First-principles data

crystal & method & remark & hopping diffusion barrier in the easiest direction [eV] \\
\hline
single Mo adatom on Cu(100) with Ni in a quarter of its top layer & DFT-PBEsol & not checked against measurements; functionals disagree on its spin; the added element's arrangement is assumed & 1.037 \\
single Cu adatom on Ru(0001) with Ni in a quarter of its top layer & r2SCAN+rVV10 & not checked against measurements; the program warned about an electronic state; the added element's arrangement is assumed & 0.157 \\